DFT results

According to HSE06, Ba2Sc2Ag2S4TeSe (space group Amm2, no. 38) (remark: doubtful: it includes the strain energy of another functional's geometry) has a mixing enthalpy with respect to Cmcm BaScAgS2Se and Cmcm BaScAgS2Te of 7.484 meV per atom.